compound	space group	functional	result
tetragonal Sc<sub>5</sub>Ni<sub>2</sub>Te	No. 140	r²SCAN	states at Fermi level with spin-orbit coupling 0.58 per eV per atom
rhombohedral YHf<sub>3</sub>Ru<sub>4</sub>	No. 166	r²SCAN	states at Fermi level with spin-orbit coupling 0.24 per eV per atom; cohesive energy with spin-orbit coupling 6.55 eV/atom
orthorhombic NiPt<sub>2</sub>F<sub>11</sub>	No. 72	r2SCAN+U+rVV10	states at Fermi level with spin-orbit coupling 0.53 per eV per atom
rhombohedral Sc<sub>8</sub>SbAs<sub>3</sub>Te<sub>4</sub>	No. 166	r²SCAN	states at Fermi level with spin-orbit coupling 0.47 per eV per atom
TaNb5Mo4	P4/mmm	r²SCAN	states at Fermi level with spin-orbit coupling 0.75 per eV per atom
orthorhombic Sc<sub>3</sub>Pt<sub>2</sub>Ga<sub>9</sub>	No. 71	r²SCAN	states at Fermi level with spin-orbit coupling 0.32 per eV per atom
Sc3Ir4Al8	Fm-3m	r²SCAN	states at Fermi level with spin-orbit coupling 0.43 per eV per atom; cohesive energy with spin-orbit coupling 5.40 eV/atom
hexagonal TiAuZn<sub>4</sub>	No. 191	r²SCAN	states at Fermi level with spin-orbit coupling 0.42 per eV per atom